Calculated properties

Stillinger-Weber (force field) predicts that ordered Hg0.2Cd0.8S0.4Se0.6 (Cm) has a mean atomic volume of 26.6 A^3/atom.
r2SCAN meta-GGA predicts that Se6Sn2Ta (C2/m) has a theoretical E_gap of 0.00 eV.
HSE06 hybrid DFT predicts that Li substituting for Ca in Ca2RuH6 (Fm-3m) (1 in 8) has a net magnetic moment of the simulation cell (spin only) of 1 μ_B and a largest local magnetic moment (spin contribution) of 0.235 μ_B.
DFT (PBEsol) gives Au8CuIn2 (Immm) a bulk elastic modulus of 137 GPa.
DFT (PBEsol) gives the Ag_Pd defect in Co3Ni6Pd (P21/m) (substituted fraction x = 1/4) a mean density of states in a window of roughly ±0.4 eV centred on EF of 1.190 states/eV per atom, a spin polarization ratio near the Fermi energy of -65.24 %, a net magnetic moment of the simulation cell (spin only) of 36.68 μ_B and a largest local magnetic moment (spin contribution) of 1.790 μ_B.
SevenNet-0 (machine-learned potential) predicts that the (11-20) face of AlGa2Ni3 (P-3m1) (8.1-Å-thick slab) has a surface energy γ of 0.88 J/m2.
DFT (PBEsol) gives INbSe12Ta2 (P-421c) a bulk elastic modulus of 23 GPa.
r2SCAN+SOC gives the (010) surface of La2GaAl5 (Amm2) (6.6 Å film) a mean density of states in a window of roughly ±0.2 eV centred on EF of 0.774 states/eV per atom.
r2SCAN meta-GGA gives the (010) face of Ag2InSr2 (C2/c) (6.1-Å-thick slab) (remark: doubtful: it includes the strain energy of another functional's geometry) a surface energy γ of 0.71 J/m2.
HSE06 hybrid DFT predicts that N substituting for C in LiCO2 (P21/c) (1 in 8) has a theoretical energy separation between the highest filled and lowest empty states of 2.509 eV, a net magnetic moment of the simulation cell (spin only) of 1 μ_B and a largest local magnetic moment (spin contribution) of 0.309 μ_B.
SOGGA gives the (001) surface of Zn2WO4 (C2/c) (6.5 Å film) (remark: doubtful: the cells may differ in a second way, such as a distortion that only some of them made, so their differences needn't come from the stated change) a CBM depth below vacuum of 3.48 eV.
DFT (PBEsol) predicts that BaCuScSe3 (Cmcm) has a theoretical largest spacing between adjacent energy levels near the Fermi level of 0.497 eV and a theoretical energy separation between the highest filled and lowest empty states of 0.497 eV.
DFT-LDA predicts that InSnTi4 (P-6m2) has a mean density of states in a window of roughly ±0.4 eV centred on EF of 1.124 states/eV per atom.
vdW-DF3-opt2 predicts that Li substituting for Zn (site 1 of 5) in Mg3Zn5Se4Te4 (Pm) (1 in 10) (remark: doubtful: it includes the strain energy of another functional's geometry) has a substitution energy E_sub of -0.23 eV.
HSEsol gives the (11-20) face of Cd2MgSe2Te (P3m1) (8.7-Å-thick slab) a theoretical direct band gap of 2.388 eV.
Stillinger-Weber (force field) predicts that ordered HgSe0.5Te0.5 (I-42m) has a mean atomic volume of 30.8 A^3/atom.
r2SCAN meta-GGA gives the V_Zr^× defect in a sheet of ordered Zr0.5Ti0.5I2 (36-site supercell) a net magnetic moment of the simulation cell (spin only) of 2 μ_B and a largest local magnetic moment (spin contribution) of 1.109 μ_B.
MACE-MPA-0 (machine-learned potential) gives AgAlCo6Cu6 (Pm) a Hill-averaged shear modulus GH of 56.50 GPa, a polycrystalline Young's modulus (Hill) of 150.0 GPa, a highest Γ-point phonon frequency of the simulation cell of 381.0 cm^-1, a Co3AgCu3–Co3AlCu3 mixing energy (R3m endmembers as reference) of -26.46 meV/atom, a ν_VRH of 0.327 and an aggregate compressional wave velocity VP of 5.089 km/s.
r2SCAN meta-GGA gives the (100) face of ordered In0.5Ga0.25Al0.25Te (C2) (7.0-Å-thick slab) a surface energy γ of 0.28 J/m2.
r2SCAN meta-GGA gives ordered Sr2Mo0.5W0.5O4 (Cmmm) an E_form of -2.77 eV per atom.
N12-SX gives a (001) film of In2HfO5 (about 11 Å thick (on the ordered crystal's own axes)) a theoretical direct band gap of 3.715 eV.
r2SCAN meta-GGA predicts that the Mg_Si defect in fluorite-type CoSi2 (substituted fraction x = 1/16) has a lattice constant a of 5.354 Å, an average nearest-neighbor distance at the 4-coordinate dopant site of 2.416 Å and a relative change in mean atomic volume of 2.227 %.
In the lab, undoped AgGaGeSe4 (tetragonal) shows a band gap of 2.27 eV. HSE06 hybrid DFT gives the V_Ga^× defect in AgGaGeSe4 (I-4) (56-site supercell) a theoretical largest spacing between adjacent energy levels near the Fermi level of 1.317 eV, a theoretical energy separation between the highest filled and lowest empty states of 1.317 eV, a net magnetic moment of the simulation cell (spin only) of 1 μ_B and a largest local magnetic moment (spin contribution) of 0.289 μ_B.
r2SCAN meta-GGA predicts that the (11-20) surface of MoPd3 (R-3m) (8.2 Å film) has an average distance from each atom to its closest neighbor of 2.629 Å, a vertical distance between the film's topmost and bottommost nuclei of 6.840 Å and a shortest interatomic contact of 2.463 Å.
DFT-LDA gives ordered Cd0.5Zn0.5Te (P3m1) a bulk elastic modulus of 50 GPa.
SCAN gives the Li_Cd^× defect in CdLi4P2 (R-3m) (28-site supercell) a theoretical largest spacing between adjacent energy levels near the Fermi level of 0.944 eV and a theoretical energy separation between the highest filled and lowest empty states of 0.000 eV.
DFT-LDA gives the Zr_Ga^× defect in C2GaSnZr4 (P-6m2) (32-site supercell) a mean density of states in a window of roughly ±0.4 eV centred on EF of 0.426 states/eV per atom.
DFT (PBEsol) predicts that the (001) face of In2NiY (Cmcm) (3.6-Å-thick slab) has a surface energy γ of 1.44 J/m2.
DFT (PBEsol) predicts that post-perovskite CaO3Rh has a mean density of states in a window of roughly ±0.4 eV centred on EF of 0.479 states/eV per atom, a spin polarization ratio near the Fermi energy of -20.44 % and a largest local magnetic moment (spin contribution) of 0.545 μ_B.
HSEsol predicts that a two-dimensional crystal of Nb2O11W2 (R-3m) (2L) has a theoretical E_gap of 3.71 eV.
r2SCAN+SOC gives the (10-10) face of GeTaW (P-62m) (12.2-Å-thick slab) a WF of 4.63 eV.
vdW-DF-cx predicts that a neutral H interstitial in W3MoS3Te5 (P1) (24-atom cell, from the pure elements) (remark: doubtful: it includes the strain energy of another functional's geometry) has a defect formation enthalpy ΔHf of 0.53 eV.